First-principles data

Within r2SCAN, YZn3 (space group Pnma, orthorhombic) is found to have an intraband plasma frequency Ωp of 3.8 eV, a ⟨v_F²⟩^(1/2) of 0.49 ×10⁶ m/s, a N(EF) for both spins of 0.41 per eV per atom, an electron–phonon coupling constant λ of 0.42, a transport electron-phonon coupling constant of 0.43 and a phonon energy ħω where cumulative λtr(ω) reaches λtr/2 of 13 meV.

Within PBEsol + spin-orbit coupling, PdSn3Sr (space group I4mm, tetragonal) is found to have an a-axis plasma energy of 4.7 eV and a Drude plasma energy ħω_p in the c direction of 3.8 eV.

BSn3Zr5 (space group P6_3/mcm, hexagonal) was studied in PBEsol + spin-orbit coupling, where its intraband plasma frequency Ωp equals 2.6 eV, its ⟨v_F²⟩^(1/2) equals 0.29 ×10⁶ m/s, its N(EF) for both spins equals 0.61 per eV per atom, its electron–phonon coupling constant λ equals 0.37, its transport electron-phonon coupling constant equals 0.38 and its phonon energy ħω where cumulative λtr(ω) reaches λtr/2 equals 16 meV.

Rh6SbSn (space group Fm-3m, cubic) was studied in r2SCAN, where its intraband plasma frequency Ωp equals 3.8 eV, its ⟨v_F²⟩^(1/2) equals 0.32 ×10⁶ m/s, its N(EF) for both spins equals 0.85 per eV per atom, its electron–phonon coupling constant λ equals 0.46, its transport electron-phonon coupling constant equals 0.44 and its phonon energy ħω where cumulative λtr(ω) reaches λtr/2 equals 16 meV.